Computed values

Within RPBE on r2SCAN geometries, Sb substituting for Ta in amorphous Ta₄N (average over sites) (remark: not checked against measurements; a learned potential made the glass; other atoms move most in some hops; some hops differ from the host atom's; only 2 sites gave a value; sites were chosen for an easy hop of the host's atom) is found to have a ΔQ relative to Ta self-diffusion (ΔEm − Eb, vacancy mechanism, Eb > 0 for attraction) of 0.09 eV.
Sb substituting for Ta in amorphous Ta₄N₅ (average over sites) was studied in PBEsol on r2SCAN geometries (remark: not checked against measurements; a learned potential made the glass; some hops differ from the host atom's; other atoms move most in some hops; some hops don't start from their lowest state; sites were chosen for an easy hop of the host's atom), where its ΔQ relative to Ta self-diffusion (ΔEm − Eb, vacancy mechanism, Eb > 0 for attraction) equals -0.43 eV.